Calculated properties

Within DD-PBE0 on HSE06 geometries, the H-Cl pair (H_i–Cl_C) in 4H-SiC (4H polytype, charge -1, spin 1/2, on the hexagonal site of C, about C1 symmetry, nucleus: Si with 4 C at 1.88 to 1.89 Å, 2.65 Å from the atom with the most spin) (remark: the isotropic part lacks core polarization) is found to have a ²⁹Si isotropic hyperfine coupling constant of -32.1 MHz and an anisotropic ²⁹Si hyperfine constant b (A∥ = a + 2b) of -1.22 MHz.